Simulation summary

[r²SCAN+rVV10] bare hexagonal La2O3(0001), surface O atom (bonded to 4 La; 1.3 Å below the adsorbate-free surface's top heavy atom; one of 2 alike) beside reacted Si2Cl6 (split into Cl4Si2 (on La and O) and 2 × Cl (on La)), coverage 0.83 per nm² (remark: other products may be lower): shortest bond length O-La = 2.34 Å, longest bond length O-La = 2.38 Å